* an O vacancy near the interface of orthorhombic HfO2(100) on amorphous SiO2, 3.0 Å into the orthorhombic HfO2 from interface 1, total charge +1, reaction: H in the O vacancy → the vacancy + H on a nearby anion: r2SCAN (remark: one path at one site in one model; not checked against measurements) forward activation energy 3.05 eV, barrier height for the reverse reaction 1.09 eV, energy of reaction (final minus initial state) 1.96 eV
* dangling-bond C adatom (over second-layer C, Si3 backbonds) near SiO2/4H-SiC on the polar faces, 0.5 Å into the amorphous SiO2 from interface 1, the Si face, (0001), of 4H-SiC against SiO2, total charge 0, reaction: among the atoms of C• + H2O, a step that breaks Si-C and O-H and forms C-H: LC-ωPBE (remark: one path at one site in one model; a more direct path may be much lower; the start is hardly a minimum; not checked against measurements) forward activation energy 0.02 eV
* Si DB backed by three Si atoms near the Si(001)/SiO2 interface, 0.7 Å into the Si from interface 2, total charge 0, reaction: Si-H + H2O → Si-OH + H2: HSE06 (remark: one path at one site in one model; not checked against measurements) forward activation energy 1.69 eV, barrier height for the reverse reaction 1.83 eV, energy of reaction (final minus initial state) -0.13 eV